DFT results

Within LDA, a sheet of 1T-PtSe2 [P-3m1] (1 layer) is found to have a cleaving energy of 0.4 J/m2.
the NbWCN (010) surface [Cm] (film thickness 4.4 Å) was studied in LDA, where its density of states within about 0.2 eV of the Fermi energy equals 0.821 states/eV per atom.